{"formula": "Na₇Al₂Sb₅", "sg": "P2₁/m", "xc": "r2SCAN+rVV10", "energy cost of the most favourable interchange of two atoms of different species [eV]": 1.58}